First-principles data

Mn3Se4 (space group P63/m), ferromagnetic order / DFT-r2SCAN / DOS within ~0.4 eV of E_F 0.438 states/eV per atom / spin polarization near the Fermi level 98.59 % / largest local magnetic moment (spin contribution) 4.183 μB